Simulation summary

## TiWB [Cmcm, no. 63]
r2SCAN meta-GGA results
average imaginary part of the interband relative permittivity (800–2500 nm): 27